Rb$_{5}$TaS$_{4}$F$_{2}$ in Amm2 by r2SCAN+rVV10 → Bader partial charge averaged over Rb sites 0.85 e, Bader partial charge averaged over Ta sites 2.09 e, Bader partial charge averaged over S sites -1.14 e, Bader partial charge averaged over F sites -0.88 e
FeCoIr6 in P4/mmm by DFT (r2SCAN) → Bader partial charge averaged over Fe sites 0.92 e, Bader partial charge averaged over Co sites 0.64 e, Bader partial charge averaged over Ir sites -0.26 e
Cs$_{6}$BaI$_{8}$ in R$\bar{3}$ by r2SCAN+rVV10 → Bader partial charge averaged over Cs sites 0.82 e, Bader partial charge averaged over Ba sites 1.49 e, Bader partial charge averaged over I sites -0.80 e
Co$_{2}$PdPtGe$_{2}$ in P4mm by DFT (r2SCAN) → Bader partial charge averaged over Co sites 0.11 e, Bader partial charge averaged over Pd sites -0.17 e, Bader partial charge averaged over Pt sites -0.54 e, Bader partial charge averaged over Ge sites 0.25 e
KSr$_{2}$LaSe$_{4}$ in P2/m by r2SCAN+rVV10 → Bader partial charge averaged over K sites 0.77 e, Bader partial charge averaged over Sr sites 1.51 e, Bader partial charge averaged over La sites 1.87 e, Bader partial charge averaged over Se sites -1.41 e
Sr$_{2}$Ag$_{4}$SnBi$_{3}$ in P$\bar{4}$m2 by r2SCAN+rVV10 → Bader partial charge averaged over Sr sites 1.44 e, Bader partial charge averaged over Ag sites -0.32 e, Bader partial charge averaged over Sn sites -0.12 e, Bader partial charge averaged over Bi sites -0.49 e
Sr3Ta2MoO9 in P-3m1 by r2SCAN+U → Bader partial charge averaged over Sr sites 1.64 e, Bader partial charge averaged over Ta sites 2.81 e, Bader partial charge averaged over Mo sites 1.93 e, Bader partial charge averaged over O sites -1.39 e
Mg$_{2}$HfNb$_{3}$N$_{6}$ in C2/m by DFT (r2SCAN) → Bader partial charge averaged over Mg sites 1.73 e, Bader partial charge averaged over Hf sites 2.28 e, Bader partial charge averaged over Nb sites 1.92 e, Bader partial charge averaged over N sites -1.91 e